DFT results

Task: estimate the r2SCAN+rVV10 result for δ-hafnium nitride.
Answer: shear modulus 168 GPa and Young's modulus 422 GPa
Measurements on it find a shear modulus of 174 GPa (rock salt) and a Young's modulus of 530 GPa (fcc).

Task: estimate the DFT (r2SCAN) result for A15 Nb<sub>3</sub>Au.
Answer: shear modulus 70 GPa and Young's modulus 187 GPa

Task: estimate the r2SCAN+rVV10 result for Mg7Tl5 in Cmmm.
Answer: shear modulus 7 GPa and Young's modulus 19 GPa

Task: estimate the r2SCAN+rVV10 result for orthorhombic Mg<sub>2</sub>TeO<sub>5</sub> in No. 63.
Answer: shear modulus 67 GPa and Young's modulus 173 GPa

Q: What does DFT (r2SCAN) give for orthorhombic LiCo<sub>3</sub>Ga<sub>4</sub> in No. 47?
A: The shear modulus is 68 GPa and the Young's modulus is 173 GPa.

Q: What does DFT (r2SCAN) give for Na2Rh12Ge7 in P-6?
A: The shear modulus is 56 GPa and the Young's modulus is 152 GPa.

Task: estimate the DFT-PBEsol result for orthorhombic Mn<sub>2</sub>SiS<sub>4</sub> in No. 62.
Answer: shear modulus 32 GPa and Young's modulus 80 GPa

Q: What does DFT (r2SCAN) give for cubic TmCuAgIn in No. 216?
A: The shear modulus is 35 GPa and the Young's modulus is 93 GPa.

Task: estimate the DFT (r2SCAN) result for rhombohedral WCdMg$_2$O$_6$ in R3.
Answer: shear modulus 60 GPa and Young's modulus 158 GPa

Task: estimate the DFT (r2SCAN) result for tetragonal Ti<sub>4</sub>VGa<sub>3</sub> in No. 139.
Answer: shear modulus 57 GPa and Young's modulus 150 GPa

Q: What does r2SCAN+U give for CrZrSbO6 in P42nm?
A: The shear modulus is 104 GPa and the Young's modulus is 269 GPa.

Q: What does r2SCAN+U+rVV10 give for monoclinic Cu(IO<sub>3</sub>)<sub>2</sub> (copper(II) iodate) in No. 4?
A: The shear modulus is 23 GPa and the Young's modulus is 58 GPa.

Task: estimate the r2SCAN+rVV10 result for monoclinic AgIn<sub>31</sub>Sn<sub>16</sub>S<sub>16</sub> in No. 3.
Answer: shear modulus 17 GPa and Young's modulus 46 GPa

Task: estimate the DFT (r2SCAN) result for tetragonal PuHgBi<sub>2</sub> in No. 123.
Answer: shear modulus 15 GPa and Young's modulus 40 GPa

Task: estimate the DFT-PBEsol result for cubic Co<sub>20</sub>Al<sub>3</sub>B<sub>6</sub> in No. 225.
Answer: shear modulus 122 GPa and Young's modulus 316 GPa

Q: What does DFT (LDA) give for Zr4AlC3 in P63/mmc?
A: The shear modulus is 125 GPa and the Young's modulus is 301 GPa.

Q: What does r2SCAN+rVV10 give for trigonal Pt<sub>3</sub>Bi<sub>4</sub>Se<sub>2</sub> in No. 157?
A: The shear modulus is 22 GPa and the Young's modulus is 58 GPa.

Q: What does DFT (r2SCAN) give for Sc3RuC4 in Immm?
A: The shear modulus is 120 GPa and the Young's modulus is 299 GPa.

Task: estimate the DFT (r2SCAN) result for tetragonal Ba<sub>4</sub>SrSn<sub>5</sub>O<sub>15</sub> in No. 123.
Answer: shear modulus 102 GPa and Young's modulus 253 GPa

Q: What does DFT (r2SCAN) give for triclinic MnFe<sub>4</sub>Ga in No. 2?
A: The shear modulus is 67 GPa and the Young's modulus is 172 GPa.

Q: What does r2SCAN+rVV10 give for monoclinic Cu<sub>2</sub>ZnSiSe<sub>2</sub>S<sub>2</sub> in No. 5?
A: The shear modulus is 35 GPa.

Q: What does DFT (r2SCAN) give for monoclinic Sr<sub>2</sub>MgAl<sub>3</sub> in No. 8?
A: The shear modulus is 28 GPa and the Young's modulus is 68 GPa.

Task: estimate the DFT (r2SCAN) result for orthorhombic BiVO<sub>4</sub> (bismuth vanadate) in No. 60.
Answer: shear modulus 37 GPa and Young's modulus 97 GPa

Task: estimate the DFT (r2SCAN) result for tetragonal Mg<sub>3</sub>In<sub>5</sub> in No. 139.
Answer: shear modulus 16 GPa and Young's modulus 42 GPa